Calculated properties

When AcCuO3 (space group Pm-3m) is calculated with PBEsol, the theoretical E_gap is 0.0 eV.
We ran r2SCAN on BaGa2PH2 (space group Cm) and found that its theoretical E_gap is 1.2 eV.